Computed values

[r2SCAN meta-GGA] a-InGaZnO4, O atom (bonded to 1 In, 1 Ga and 2 Zn at 1.87 to 2.15 Å), defect-free, quenched sample 3 (remark: such values missed their lab check; a learned potential made the glass): ¹⁷O C_Q = -1.55 MHz, EFG asymmetry parameter η = 0.57